Simulation summary

Crystal, Space group, Theory, Result
PrAlGe, I41md, DFT (r2SCAN), elastic constant C11 130 GPa; elastic constant C12 46.8 GPa; elastic constant C13 50.5 GPa; elastic constant C33 183 GPa; elastic constant C44 61.6 GPa; elastic constant C66 70.6 GPa
Hf6Ni7Al16, Fm-3m, DFT (r2SCAN), elastic constant C11 267 GPa; elastic constant C12 85.8 GPa; elastic constant C44 117 GPa
Nb2PtS6, C2/m, r2SCAN+rVV10, elastic constant C44 29.7 GPa; elastic constant C55 19.1 GPa; elastic constant C66 11.8 GPa; elastic constant C15 5.0 GPa; elastic constant C25 3.3 GPa; elastic constant C35 20.4 GPa
MnPd5Cu4, P4/mmm, DFT (r2SCAN), elastic constant C11 188 GPa; elastic constant C12 155 GPa; elastic constant C13 155 GPa; elastic constant C33 193 GPa; elastic constant C44 101 GPa; elastic constant C66 105 GPa
CsCoCl3, P63/mmc, r2SCAN+U+rVV10, elastic constant C11 38.4 GPa; elastic constant C12 13.7 GPa; elastic constant C13 8.5 GPa; elastic constant C33 64.5 GPa; elastic constant C44 7.9 GPa
C12H8N2O6U, Cc, r2SCAN+rVV10, elastic constant C46 -0.3 GPa
CsGdCdTe3, Cmcm, r2SCAN+rVV10, elastic constant C44 8.0 GPa; elastic constant C55 17.7 GPa; elastic constant C66 14.9 GPa
Sc4CoRu2Ga, R-3m, DFT (r2SCAN), elastic constant C11 185 GPa; elastic constant C12 91.0 GPa; elastic constant C13 81.1 GPa; elastic constant C33 202 GPa; elastic constant C44 46.3 GPa; elastic constant C14 -11.8 GPa